Calculated properties

## MnFe4SiB2 (I4/mcm), (001) surface, ending in half a plane of Si over 2 Fe
r2SCAN results
surface energy per unit area: 2.45 J m-2

## monoclinic La2MgRhO6 (P2_1/c), (010) surface plane, terminated by 2 O over La
r2SCAN results
surface energy per unit area: 1.42 J m-2

## tetragonal Nb5Pd4P4 (I4/m), (110) surface plane, terminated by Pd over NbP
r2SCAN results
surface energy per unit area: 1.59 J m-2

## hexagonal La3MnFeS7 (P6_3), (10-10) surface plane, terminated by S over S and La
r2SCAN results
surface energy per unit area: 0.79 J m-2

## RbScCr2O8 (P-3m1), (10-10) surface, ending in O (out of CrO2) over CrO (out of CrO2) and 2 O
r2SCAN results
surface energy per unit area: 0.50 J m-2

## Ti6Sn2P (P-62m), (10-10) surface, ending in Ti over Sn
r2SCAN results
surface energy per unit area: 1.80 J m-2

## NiSnTeO6 (P-31c), (10-10) surface, ending in NiO2 (out of NiTeO4) over TeO2 (out of NiTeO4) and Sn2O4
r²SCAN+U results
surface energy per unit area: 1.42 J m-2

## 8H-SiC (P63mc), (11-20) surface, ending in SiC over SiC
r2SCAN results
surface energy per unit area: 3.11 J m-2
observed: SiC (phase not stated): mean surface energy 2.8 J/m² (ceramic)

## orthorhombic LaPt (Cmcm), (001) surface plane, terminated by a half layer of LaPt over LaPt
r2SCAN results
surface energy per unit area: 1.18 J m-2

## tetragonal CaFe2As2 (I4/mmm), (101) surface plane, terminated by As over Fe
r2SCAN results
surface energy per unit area: 0.92 J m-2

## trigonal SrLaCu2Si2 (P-3m1), (0001) surface plane, terminated by a half layer of Sr over CuSi
r2SCAN results
surface energy per unit area: 1.14 J m-2

## monoclinic CaZn3F8 (Cm), (010) surface plane, terminated by CaZn3F8 over CaZn3F8
r2SCAN results
surface energy per unit area: 0.46 J m-2

## cubic Mg3NF3 (Pm-3m), (110) surface plane, terminated by a half layer of Mg2F2 over MgNF
r2SCAN results
surface energy per unit area: 1.41 J m-2

## orthorhombic La5Ni6In11 (Cmmm), (010) surface plane, terminated by 3 In over In
r2SCAN results
surface energy per unit area: 0.86 J m-2

## orthorhombic SrMg3Si3 (Cmcm), (100) surface plane, terminated by SrMg3Si3 over SrMg3Si3
r2SCAN results
surface energy per unit area: 1.00 J m-2

## monoclinic Ti3O5 (C2/m), (20-1) surface plane, terminated by O over Ti2O2
r²SCAN+U results
surface energy per unit area: 1.12 J m-2